Computed values

HSE06 gives Sc on La's site in hexagonal La2O3 (P-3m1) (charge -1, spin 1/2, about Cs symmetry, nucleus: La with 7 O at 2.32 to 2.75 Å, 3.98 Å from the atom with the most spin, mean of 2 alike) (remark: hardly checked against measurements for such a metal; the cell is far too small for this state; the orbital term is left out, and may be large; the isotropic part lacks core polarization) an isotropic ¹³⁹La hyperfine coupling a of 17.6 MHz and an axial ¹³⁹La hyperfine coupling b (A∥ = a + 2b) of -0.32 MHz.